DFT results

Calculations on an F atom (bonded to Si, and to Mg of the surface; one of 4 alike) of intact adsorbed SiF4 on clean MgO(100) surface (surface coverage 0.71 nm⁻²) with r²SCAN on r²SCAN+rVV10 geometries yield a Bader charge of F (ground state) of -0.86 e, a Bader charge of F (with the core hole, counting its charge) of -0.04 e and an adsorbate's gain of Bader electrons with the core hole (which overstates the charge transfer) of 0.13.

With r²SCAN, we obtain for oxygen interstitial (O_i) in amorphous In-Ga oxide with In:Ga = 2:1 (peroxide site, bond lengths at q = 0: O(1)–Ga 1.86 Å, O(1)–In 2.17 Å, O(2)–In 2.22 and 2.52 Å) (remark: a learned potential made the glass; not checked against measurements, and a related check on crystals missed; a single hole may be bound too weakly; one site in one model; includes a lasting rearrangement of the glass; a lower form of another sort isn't counted) a transition level below conduction band (0/-1) of 0.25 eV and a transition level above valence band (0/-1) of 1.10 eV.

With binary-encounter-Bethe (BEB) theory on Hartree-Fock orbitals with an ωB97M-V threshold, we obtain for gaseous ZrCl2(NMe2) (name: dichloro(dimethylamido)zirconium) (remark: not checked against measurements; Hartree-Fock's electronic state may differ from DFT's) a peak total electron-impact ionization cross section of 17.9 Å² and an electron energy at the peak of the ionization cross section of 72 eV.

Calculations on the gas-phase reaction ScMe3 + NH3 → ScMe2(NH2) + CH4 with transition-state theory on CCSD(T)//PBE0-D3(BJ) (remark: not checked against measurements; the reactants first form a complex; the barrier from the reactants' complex may be much higher; at the collision or kT/h limit) yield a log10 of the rate per molecule in s⁻¹ under 100 Pa of the co-reactant (400 °C) of 6.9.

Calculations on the gas-phase ligand exchange Ga(C2H5)3 + Si2H6 → GaH(C2H5)2 + CH3CH2SiH2SiH3 with ωB97M-V//ωB97X-D3(BJ) (remark: not checked against measurements) yield a reaction enthalpy at 298 K of -12.4 kJ/mol, a Gibbs energy of reaction at 100 °C and 1 bar of -22.3 kJ/mol, a Gibbs energy of reaction at 200 °C and 1 bar of -25.2 kJ/mol, a Gibbs energy of reaction at 300 °C and 1 bar of -28.2 kJ/mol and a Gibbs energy of reaction at 400 °C and 1 bar of -31.2 kJ/mol.

With TASK, we obtain for N substituting for O, with extra H, close to the interface of amorphous Al$_2$O$_3$ with bixbyite-type In$_2$O$_3$(001) (0.1 Å away from interface 1, within the bixbyite In$_2$O$_3$) (remark: one site in one model; one charge is only metastable; the passivant doesn't stay bonded at the defect; the same calculation in HSE06 missed its lab check) a transition level above valence band of bixbyite In2O3 (+1/0) of -0.15 eV.

Calculations on a Ga atom (neighbours O at 1.80, 1.84 and 1.93 Å; H at 1.65 Å; nearest metal Zn at 3.05 Å; 1.65 Å from the defect) at an O vacancy holding one H (charge +1; as H on metal; the missing O was bonded to 1 In, 1 Ga and 2 Zn; nearest metals Ga at 1.9 Å, Zn at 2.1 Å, Zn at 2.5 Å, In at 2.6 Å and Ga at 3.5 Å) in amorphous InGaZnO4 (cooled at 3 K/ps) with HSE06 ΔSCF on r²SCAN geometries (remark: not checked against measurements; a learned potential made the glass; without the cell's charged background, about 0.2 eV higher per unit of positive charge) yield a core-level Ga 2p binding-energy shift (relative to its element's mean in the defect-free film) of -0.03 eV.

With ωB97M-V//ωB97X-D3(BJ), we obtain for gaseous BO2 (name: boron dioxide) an adiabatic electron affinity of 4.36 eV.